When WVTe4 (P-6m2) is calculated with PBEsol+SOC, the net spin moment is 0.2 Bohr magnetons per atom. We ran HSE06 on CuAgZnIn (F-43m) (remark: doubtful) and found that its average band velocity magnitude at EF is 17.26 10⁵ m/s. We ran rVV10 on HfTiSe2Te2 (Pm) (+1.5% equibiaxial strain in (100), other strain components zero) and found that its lowest optical phonon frequency at Γ (imaginary shown as negative) is 55.68 cm⁻¹. We ran HSE06 on Si6CSn2Ge3 (C2) and found that its me* is 0.16 m0.